Experimentally, unstrained LaFeO3 (orthorhombic perovskite, Pnma) has a saturation moment per atom of 0.0088 μB (single crystal, in a saturating field, weak ferromagnetic moment of canted antiferromagnet, bulk). Within revTPSS, LaFeO₃ (Pm3̄m) (with the lattice vectors of LaAlO₃) is found to have a total magnetic moment per atom of 0.51 μB per atom.
Within SevenNet-l3i5 (machine-learned potential), AuZn₅Ga₄ (R3̄m) is found to have an average volume per atom of 17.2 Å³ per atom.